freestanding ($\bar{1}$01)-oriented monoclinic Hf$_{0.5}$Zr$_{0.5}$O$_{2}$ (P21/c) thin film with a thickness of 8 cation layers, ordering: alternating Hf/Zr planes, cell: 2×1, adsorbates: none / one-shot HSE06 on r2SCAN+rVV10 orbitals and geometries (remark: not checked against measurements; the k-mesh can miss a band edge) / ionization energy averaged over both surfaces 7.49 eV / electron affinity averaged over both surfaces 1.68 eV / theoretical bandgap energy (counting any surface states) 5.81 eV
CH3CCH adsorbed on Ir(111) / detailed balance with unit sticking on rev-vdW-DF2 (remark: this method missed its lab check on binding energies) / lg(k$_{des}$/s⁻¹) at T = 200 °C -14.1 / lg(k$_{des}$/s⁻¹) at T = 300 °C -8.6 / lg(k$_{des}$/s⁻¹) at T = 400 °C -4.8
polar orthorhombic (Pca21) ZrO2 with Sn on 6.25% of the cation sites and uncompensated vacancies on 3.12% of the O sites, stress-free, one quasi-random Zr30Sn2O62 cell, single domain, axis 1 the long one and 3 along the polarization as counted from fluorite / HSE06 (remark: not checked against measurements) / piezoelectric tensor component d$_{33}$ -0.6 pm/V / piezoelectric tensor component d$_{31}$ -5.2 pm/V / piezoelectric tensor component d$_{32}$ -3.5 pm/V / piezoelectric tensor component d$_{15}$ -6.0 pm/V / piezoelectric tensor component d$_{24}$ 7.6 pm/V / effective piezoelectric coefficient d33,f of a clamped film along c -2.95 pm/V
elementary step HCOOH* + F* → HCOO* + HF* on Mo(321) / rev-vdW-DF2 (remark: this method missed its lab check) / E$_{a}$ relative to separately adsorbed reactants 0.74 eV
V_O–N complex near the a-Al$_{2}$O$_{3}$/a-InGaZnO$_{4}$ interface, in the amorphous Al$_{2}$O$_{3}$, 5.1 Å away from interface 1 / HISS (remark: one site in one model; the same calculation in HSE06 missed its lab check) / +1/0 CTL referenced to the VBM of amorphous InGaZnO$_{4}$ 2.10 eV / 0/-1 CTL referenced to the VBM of amorphous InGaZnO$_{4}$ 2.81 eV
Ni-doped m-Hf$_{0.5}$Zr$_{0.5}$O$_{2}$ (P21/c), 6.25 cat% Ni, with 3.12% compensating O vacancies, stress-free, Hf$_{15}$Zr$_{15}$Ni$_{2}$O$_{62}$ SQS supercell, one configuration / HSE06 (remark: not checked against measurements) / pseudocubic lattice parameter, shortest axis 5.143 Å / length of the middle pseudocubic axis 5.168 Å / max(a$_{pc}$, b$_{pc}$, c$_{pc}$) 5.308 Å
amorphous phase of In-Ga-Zn-O with 1:3:6 cation stoichiometry, H atom (neighbours Ga at 1.77 Å (which has 3 O), Zn at 1.86 Å (3 O), Zn at 2.02 Å (3 O); nearest O at 2.70 and 2.73 Å) at an O vacancy holding one H (charge 0; as H on metal; the missing O was bonded to 1 Ga and 3 Zn; nearest metals Ga at 1.8 Å, Zn at 1.9 Å, Zn at 2.2 Å, Zn at 2.7 Å and Zn at 3.3 Å) / LAK on r2SCAN geometries (remark: not checked against measurements; a learned potential made the glass; this form is never the stable one in HSE06) / ¹H isotropic hyperfine coupling constant 3.8 MHz / ¹H HFCC (smallest-magnitude principal component) 3.0 MHz / second-strongest principal hyperfine coupling to the hydrogen-1 nucleus 3.1 MHz / largest-magnitude eigenvalue of the ¹H hyperfine matrix 5.3 MHz
bare Si(100) p(2×2) surface with tilted dimers, B atom (in C2H6B; bonded to 2 C, and to Si of the surface) of reacted BMe3 (split into C2H6B (on Si) and CH3 (on Si)), at a coverage of 0.85/nm² / HSE06 ΔSCF on r2SCAN+rVV10 geometries (remark: its lab check passed, but had no case like this; other products may be lower; less sure, as electrons probably drifted into a level that the hole pulls down) / B 1s BE (vs. E$_{vac}$ of the adsorbate-free surface, one-point calibration to experiment) 194.34 eV
W(110) (clean surface), reaction Si(nBu)(OH)3 → C4H11O3Si* + H* (by O-H scission; Si(nBu)(OH)3 = butyltrihydroxysilane), 1.13 nm² supercell, gas pressure 10 Pa / transition-state theory on rev-vdW-DF2//r2SCAN+rVV10 (remark: this method missed its lab check on sticking probabilities; the adsorbed molecule has a nearly broken bond; with estimated vibrations) / Arrhenius activation energy referenced to the adsorbed state at 250 °C 0.53 eV / log k (base 10, k in s⁻¹) for the surface reaction from the adsorbed state at 250 °C 8.3
bare W(110) surface versus an amorphous Si$_{3}$N$_{4}$ surface with 4.3 NH$_{2}$ per nm² and 4.3 NH per nm², initial uptake of tetrakis(dimethylamido)hafnium after the inhibitor trimethoxy(phenyl)silane (100 Pa; a layer with a one-molecule gap in each cell wherever it stays), gas-phase precursor at a pressure of 10 Pa / transition-state theory on rev-vdW-DF2//r2SCAN+rVV10 (no better than guessing on published processes) (remark: this method missed its lab check on sticking probabilities; first steps on ideal surfaces, not a film's selectivity; one patch of a glass that a learned potential made; the slab has a lower form; this approach missed its lab check on selectivity; uptake on W(110) may be too high) / log10 of the W(110)/Si$_{3}$N$_{4}$ uptake rate ratio at 150 °C 3.5 / log10 of the W(110)/Si$_{3}$N$_{4}$ uptake rate ratio at 250 °C 4.9 / log10 of the W(110)/Si$_{3}$N$_{4}$ uptake rate ratio at 350 °C 5.8
V_O in amorphous In-Ga-O (In:Ga = 1:5 at. ratio), mean over samples, E$_{F}$ = E$_{c}$, versus ½O$_{2}$ / HISS (remark: a learned potential made the glass; not checked against measurements) / sum of the lowest formation energy and the long-range migration barrier, charge +2 5.42 eV
GaSb (space group F-43m), Mn on Ga's site at the antiphase boundary on (110), charge -1 / PBEsol on r2SCAN geometries (remark: not checked against measurements) / segregation energy at the site closest to the fault plane (negative = bound) 0.310 eV / segregation energy at the lowest-energy site near the fault (negative = bound) -0.028 eV
hydroxylated m-ZrO$_{2}$($\bar{1}$11) with 4.5 bridging OH/nm², reaction O-H* + HfCl4 → O-HfCl3* + HCl at a full inhibitor layer of butanethiol (bound by BuSH + OH* → C4H9S* + H2O; 3.0 per nm²), less one molecule per cell,, 1.33 nm² supercell, gas pressure 10 Pa / transition-state theory on ωB97M-V//r2SCAN+rVV10 (remark: not checked against measurements; from a constrained structure, not a true saddle; the products lie above the transition state; with estimated vibrations) / base-10 logarithm of the per-site net rate in s⁻¹ at 150 °C, assuming no competing reactions -0.5 / base-10 logarithm of the per-site net rate in s⁻¹ at 250 °C, assuming no competing reactions 2.6 / base-10 logarithm of the per-site net rate in s⁻¹ at 350 °C, assuming no competing reactions 4.0
LiPdH (space group P4/mmm), r2SCAN structure / r2SCAN + SOC / a-axis ρ₀λ figure of merit in the constant-mean-free-path approximation 14.9 ×10⁻¹⁶ Ω m² / ρλ along the c axis at constant λ 14.6 ×10⁻¹⁶ Ω m² / constant-mean-free-path ρλ (harmonic mean over the three principal axes) 14.8 ×10⁻¹⁶ Ω m²
polar orthorhombic (Pca21) Hf0.5Zr0.5O2 with Sn on 6.25% of the cation sites and uncompensated vacancies on 3.12% of the O sites, stress-free, one quasi-random Hf15Zr15Sn2O62 cell, single domain, axis 1 the long one and 3 along the polarization as counted from fluorite / PBEsol (remark: not checked against measurements) / elastic stiffness constant C$_{44}$ 78 GPa / elastic stiffness constant C$_{55}$ 80 GPa / elastic stiffness constant C$_{66}$ 104 GPa
gaseous RhCp(CO), name: carbonyl(cyclopentadienyl)rhodium / B2GP-PLYP-D3(BJ)//ωB97X-D3(BJ) (remark: a ground state's spin is unsure) / S–T gap E$_{triplet}$ − E$_{singlet}$ (without ZPVE) 0.27 eV
surface reaction CCN_ads → CN_ads + C$_{ads}$ over Ru(0001) / harmonic transition-state theory on RPBE//rev-vdW-DF2 / log10 of the rate constant of the forward reaction in s⁻¹ at 200 °C 1.0 / log10 of the rate constant of the forward reaction in s⁻¹ at 300 °C 3.0 / log10 of the rate constant of the forward reaction in s⁻¹ at 400 °C 4.4 / base-10 logarithm of the per-site reverse rate constant in s⁻¹ at 300 °C and unit coverages 0.4
protolytic equilibrium [GaCl$_{3}$(H$_{2}$O)] ⇌ [GaCl$_{3}$(OH)]⁻ + H⁺ in aqueous medium / DLPNO-CCSD(T)/CBS//B3LYP-D4 plus ωB97M-V/SMD solvation with no outer waters and a literature proton hydration energy (remark: the same calculation in ωB97M-V/SMD missed its lab check; the method's mean absolute error on like measurements is 4.4 log units) / acid ionization constant (pK_a) at 25 °C -2.0
an intermediate of the gas-phase ligand exchange TaBr5 + AlH(CH3)2 → TaHBr4 + Al(CH3)2Br, singlet, with both the old and the new bonds / PW6B95-D3(BJ)//ωB97X-D3(BJ) (remark: not checked against measurements) / enthalpy relative to the separated reactants at 298 K -145.9 kJ/mol
the gas-phase reaction TaH5 → TaH4 + H / PBE0-D3(BJ) (remark: not checked against measurements) / bond dissociation enthalpy (BDE) at 298 K 255.8 kJ/mol / ΔS(298 K, 1 bar) for the reaction 105 J/(mol K)
Mg-doped m-HfO$_{2}$ (P21/c), 3.12 cat% Mg, with 1.56% compensating O vacancies, coherent with the (111) plane of the polar phase at -1% biaxial strain, in its own most stable orientation, one SQS supercell (Hf$_{31}$MgO$_{63}$) / LDA (remark: not checked against measurements; the monoclinic phase is strongly distorted) / orientationally averaged static dielectric constant, clamped cell 20.9 / low-frequency clamped dielectric constant normal to the film, long axis at about 55° and twofold axis at about 55° to the normal, normal within its acute angle 19.4 / ε$_{∞}$ (mean) 4.90 / ε$_{min}$^S (static, smallest principal value) 15.2 / second-largest principal static permittivity at constant strain 20.1 / ε$_{max}$^S (static, largest principal value) 27.6
the reaction MoO2Cl2* + Si* → MoO2Cl* + SiCl* on Mo/Si-terminated tetragonal MoSi2(110) / rev-vdW-DF2 (remark: this method puts whole depositions too far uphill) / reaction energy E$_{rxn}$, non-interacting separate adsorbates 0.48 eV
protonolysis reaction SiHCl$_{3}$(g) + HI(g) → SiHCl$_{2}$I(g) + HCl(g) / ωB97M-V//ωB97X-D3(BJ) / Eckart κ(T) for the highest transition state at T = 100 °C 1.1 / Eckart κ(T) for the highest transition state at T = 200 °C 1.1 / Eckart κ(T) for the highest transition state at T = 300 °C 1 / Eckart κ(T) for the highest transition state at T = 400 °C 1
amorphous MgSiO3, reaction Si-O + H2O → Si-OH + H-O of one molecule with one Si-O bond, at one 1.6 Å bond picked for a low transition state, with the attacked Si bonded to 4 O, and the leaving O to 1 Si and 3 Mg at angles of 116°, 118° and 139° to the bond, in the product / r2SCAN+rVV10 (remark: a learned potential made the glass; other bonds change too; the attacked bond doesn't fully break) / d(Si–O) between the attacked and leaving atoms 1.68 Å / Si–O_mol distance at the attacked Si 1.89 Å / O–H distance (O from the molecule, H the transferred atom) 2.54 Å / interatomic distance between the departing O and the migrating H 1.06 Å